Computed values

compound & space group & experiment & method & remark & result \\
\hline
UTc$_{2}$Ga & Fm$\bar{3}$m, #225 & - & GGA-PBE & - & ΔH$_{f}$ -0.13 eV per atom \\
Sc7Tl3 & Immm & - & r²SCAN & the magnetic order is undecided & largest site-resolved magnetic moment 0.49 Bohr magnetons; magnetization 0.20 T; abs((N_↑ − N_↓)/(N_↑ + N_↓)) at E$_{F}$ 75 %; E(lowest non-FM order) − E(FM) 0.0 meV per magnetic atom \\
K$_{8}$Ni$_{2}$Mo$_{3}$O$_{16}$ & P$\bar{1}$, #2 & - & r2SCAN+U & - & ΔH$_{f}$ -1.89 eV per atom \\
Sr2MgWO6 & I4/m & optical gap = 3.6 eV (onset of absorption, approximate) & HSE & - & calculated minimum direct band gap 4.50 eV; bandgap calculated with spin–orbit coupling (SOC) 4.46 eV \\